Simulation summary

## monoclinic CsBaCuF$_{6}$ in C2/m
r2SCAN shifted to the HSE06 gap results
RI at 589 nm (5° from the c axis): 1.53
n$_{b}$(589 nm): 1.62
index of refraction at 589 nm approximately perpendicular to the bc-plane: 1.62

## rhombohedral Pb$_{4}$ZrSb$_{3}$O$_{13}$ in R3m
DFT-r2SCAN results
average volume of lead atoms by Bader partitioning: 22.4 Å³
average volume of zirconium atoms by Bader partitioning: 10.1 Å³
average volume of antimony atoms by Bader partitioning: 9.2 Å³
average volume of oxygen atoms by Bader partitioning: 13.6 Å³

## tetragonal Na$_{2}$SrGdF$_{8}$ in I$\bar{4}$m2
DFT-r2SCAN results
Gd 5d orbital occupancy per atom: 1.0
barycentre of the filled part of the Gd 5d band referenced to the Fermi energy: -2.08 eV
Gd 4f orbital occupancy per atom: 6.9
barycentre of the filled part of the Gd 4f band referenced to the Fermi energy: -1.63 eV
F 2p orbital occupancy per atom: 5.6
barycentre of the filled part of the F 2p band referenced to the Fermi energy: -1.21 eV

## orthorhombic InGa$_{2}$Cl$_{7}$ in Pna2$_{1}$
r2SCAN+rVV10 results
Pugh's ratio B/G: 2.13
longitudinal acoustic velocity: 2.70 km/s
transverse acoustic velocity: 1.45 km/s
average sound speed v$_{avg}$: 1.62 km/s
Debye temperature θ$_{D}$: 160 K
minimum phonon thermal conductivity: 0.34 W/m-K